Simulation summary

When a neutral Si vacancy (next to 4 Ge, 2 Si, 4 Ti and 2 W) in WTi3Si3Ge in Pm (32-atom cell, from the pure elements) is calculated with r²SCAN, the defect formation energy is 2.32 eV.

When the CuPt-ordered Ga<sub>0.5</sub>Al<sub>0.5</sub>As(11-20) surface (film thickness 4.0 Å) is calculated with PET-OMAD-S (machine-learned potential), the surface energy γ is 0.62 J m-2.